## NaRbK2OI2 [I4mm]
rSCAN results
remark: doubtful
reciprocal of the direction-averaged inverse hole effective mass: 1.750 mₑ

## ordered Mg0.75Hg0.25S [P-43m]
GGA-PBEsol results
remark: doubtful
reciprocal of the direction-averaged inverse hole effective mass: 0.524 mₑ

## Be3ZnAt8 [C2]
optB86b-vdW results
reciprocal of the direction-averaged inverse hole effective mass: 0.620 mₑ

## CsAgSn2O3 [C2]
DFT-LDA results
reciprocal of the direction-averaged inverse hole effective mass: 0.791 mₑ

## ordered Sr0.8Ca0.2Te [I4/mmm]
GGA-PBEsol results
reciprocal of the direction-averaged inverse hole effective mass: 0.325 mₑ
shear modulus (VRH average): 22.37 GPa
Young's modulus (Voigt–Reuss–Hill average): 55.74 GPa
C11: 64.69 GPa
C12: 33.69 GPa

## CdHgZn3Te5 [Imm2]
GGA-PBEsol results
reciprocal of the direction-averaged inverse hole effective mass: 0.119 mₑ
shear modulus (VRH average): 19.17 GPa
Young's modulus (Voigt–Reuss–Hill average): 50.57 GPa
ν_H: 0.319
isotropic aggregate V_P: 3.389 km/s

## ScBiSe3 [P21/m]
r²SCAN results
reciprocal of the direction-averaged inverse hole effective mass: 0.510 mₑ
shear modulus (VRH average): 15.14 GPa
Young's modulus (Voigt–Reuss–Hill average): 38.88 GPa
ν_H: 0.284
isotropic aggregate V_P: 2.950 km/s

## MgCd3Hg2S6 [P3m1]
N12 results
reciprocal of the direction-averaged inverse hole effective mass: 0.344 mₑ
shear modulus (VRH average): 18.77 GPa
Young's modulus (Voigt–Reuss–Hill average): 50.86 GPa
C11: 85.11 GPa
C12: 48.60 GPa

## ZrTeS4 [C2/m]
rVV10 results
reciprocal of the direction-averaged inverse hole effective mass: 0.232 mₑ
shear modulus (VRH average): 22.68 GPa
Young's modulus (Voigt–Reuss–Hill average): 56.25 GPa
ν_H: 0.240

## Sr2ZnSbAs [Cmc21]
r²SCAN results
reciprocal of the direction-averaged inverse hole effective mass: 0.212 mₑ

## MgCdZnSe3 [Imm2]
rev-vdW-DF2 results
reciprocal of the direction-averaged inverse hole effective mass: 0.297 mₑ

## Fr2NaInF6 [Fm-3m]
r²SCAN results
remark: doubtful
reciprocal of the direction-averaged inverse hole effective mass: 2.175 mₑ

## CuNbF6 [Fm-3m]
DFT-LDA results
remark: doubtful
reciprocal of the direction-averaged inverse hole effective mass: 2.230 mₑ

## Cd2Mg3ZnTe6 [P1]
TASK results
reciprocal of the direction-averaged inverse hole effective mass: 0.406 mₑ

## Sn2PbSiO8 [Cmm2]
r²SCAN results
reciprocal of the direction-averaged inverse hole effective mass: 1.660 mₑ

## BaPbSe2 [R-3m]
GGA-PBEsol results
reciprocal of the direction-averaged inverse hole effective mass: 0.343 mₑ
shear modulus (VRH average): 23.88 GPa
Young's modulus (Voigt–Reuss–Hill average): 61.16 GPa
C11: 75.72 GPa
C12: 24.43 GPa

## Cu4Zn2Si2Se5S3 [P1]
GGA-PBEsol results
reciprocal of the direction-averaged inverse hole effective mass: 0.405 mₑ
shear modulus (VRH average): 32.70 GPa
Young's modulus (Voigt–Reuss–Hill average): 86.17 GPa
maximum phonon frequency at Γ (simulation cell): 474.2 1/cm
alloy formation enthalpy from the Pmn21 parent compounds Cu2ZnSiS4 and Cu2ZnSiSe4: 1.470 meV/atom
ν_H: 0.318

## BaAu2SnS4 [I222]
r²SCAN results
reciprocal of the direction-averaged inverse hole effective mass: 0.604 mₑ

## MgP2 [I4122]
r²SCAN results
reciprocal of the direction-averaged inverse hole effective mass: 0.359 mₑ
shear modulus (VRH average): 25.13 GPa
Young's modulus (Voigt–Reuss–Hill average): 64.64 GPa
C11: 62.16 GPa
C12: 45.48 GPa

## SnTiO3 [P21/m]
rVV10 results
reciprocal of the direction-averaged inverse hole effective mass: 1.513 mₑ
shear modulus (VRH average): 26.45 GPa
Young's modulus (Voigt–Reuss–Hill average): 66.53 GPa
ν_H: 0.257
isotropic aggregate V_P: 4.117 km/s

## SrCaAsI [R3m]
r²SCAN results
reciprocal of the direction-averaged inverse hole effective mass: 0.688 mₑ

## SnGe3Si6 [Imm2]
BEEF-vdW results
remark: doubtful: the gap is so narrow that the bands may be inverted
reciprocal of the direction-averaged inverse hole effective mass: 0.157 mₑ

## half-Heusler TiIrAs
MS0 results
reciprocal of the direction-averaged inverse hole effective mass: 0.375 mₑ

## CsPdCl3 [C2/m]
DFT-LDA results
reciprocal of the direction-averaged inverse hole effective mass: 2.297 mₑ

## Ga2STe2 [Cc]
TASK results
reciprocal of the direction-averaged inverse hole effective mass: 0.522 mₑ

## MgZn3S2Te2 [Pm]
GGA-PBEsol results
reciprocal of the direction-averaged inverse hole effective mass: 0.293 mₑ
shear modulus (VRH average): 21.77 GPa
Young's modulus (Voigt–Reuss–Hill average): 57.67 GPa
ν_H: 0.325
isotropic aggregate V_P: 4.257 km/s

## Hf2PtS4Se2 [P3m1]
TASK results
reciprocal of the direction-averaged inverse hole effective mass: 1.658 mₑ

## LaGeNO2 [Imma]
GGA-PBEsol results
remark: doubtful
reciprocal of the direction-averaged inverse hole effective mass: 0.841 mₑ

## BiSbSe2Te [P21/m]
r²SCAN+D3(BJ) results
reciprocal of the direction-averaged inverse hole effective mass: 0.344 mₑ

## Ba2MgTeO6 [Fm-3m]
r²SCAN results
remark: doubtful
reciprocal of the direction-averaged inverse hole effective mass: 1.288 mₑ

## BeHgGe2P4 [I-4]
r²SCAN results
reciprocal of the direction-averaged inverse hole effective mass: 0.214 mₑ

## HfSn2S4Se2 [P-3m1]
BEEF-vdW results
reciprocal of the direction-averaged inverse hole effective mass: 0.492 mₑ